DFT results

crystal  case  theory  remark  Arrhenius activation energy of the reaction from the adsorbed state (250 °C) [eV]  log10 of the prefactor of the reaction from the adsorbed state in s⁻¹ (250 °C)  log10 of the rate constant of the reaction from the adsorbed state in s⁻¹ (250 °C)
amorphous RuO2 film on Ru(0001) bearing 3.8 OH/nm² (model of the native oxide on Ru)  reaction Ru(tmm)(CO)3 → Ru(tmm)(CO)2* + CO (Ru(tmm)(CO)3 = tricarbonyl(trimethylenemethane)ruthenium), in-plane cell area 1.57 nm², pressure of the gas 10 Pa  transition-state theory on r2SCAN+rVV10  this method missed its lab check on sticking probabilities; includes a change of the surface's moments; one patch of a glass that a learned potential made; other bonds change too; the adsorbed molecule has a nearly broken bond; with estimated vibrations  1.43  14.5  0.7